{"formula": "baddeleyite-type hafnium dioxide", "case": "Au_Hf defect, net spin 1 μB at charge +2 and 0 μB at charge +1", "xc": "HSE06", "remark": "such energies were too low in their lab check", "vertical emission energy for radiative capture of an electron by the defect in charge state +2 [eV]": 4.28}
{"formula": "beta-Si3N4", "sg": "P63/m", "case": "Bi on Si's site, net spin 1 μB at charge 0 and 0 μB at charge -1, in a metastable form at charge 0", "xc": "HISS", "remark": "it has rearranged away from the named sites; one charge is never the lowest (negative U); such values missed their lab check", "vertical emission energy for radiative capture of an electron by the defect in charge state 0 [eV]": 3.30, "vertical optical ionization energy, electron to the conduction band, initial charge state -1 [eV]": 5.33, "vertical emission energy for radiative hole capture at charge state -1 [eV]": 1.29, "vertical photoionization energy for hole emission from charge state 0 [eV]": 3.33}
{"formula": "diamond cubic Si", "sg": "Fd-3m", "case": "interstitial Tc, net spin 0 μB at charge +1 and 1 μB at charge 0", "xc": "DD-r²SCAN", "remark": "such values missed their lab check", "vertical emission energy for radiative capture of an electron by the defect in charge state +1 [eV]": 0.57, "vertical optical ionization energy, electron to the conduction band, initial charge state 0 [eV]": 0.60, "vertical emission energy for radiative hole capture at charge state 0 [eV]": 0.54, "vertical photoionization energy for hole emission from charge state +1 [eV]": 0.58}
{"formula": "β-gallia", "sg": "C2/m", "case": "V_O-V_O complex, on the O site with 3 Ga neighbours at a mean 1.91 Å and the O site with 4 Ga neighbours at a mean 2.01 Å, net spin 1 μB at charge +3 and 0 μB at charge +2, in a metastable form at charge +2", "xc": "DD-r²SCAN", "remark": "one charge is never the lowest (negative U); the pair isn't bound at some charges; the host also self-traps holes; such values missed their lab check", "vertical emission energy for radiative hole capture at charge state +2 [eV]": 1.08, "vertical photoionization energy for hole emission from charge state +3 [eV]": 4.00}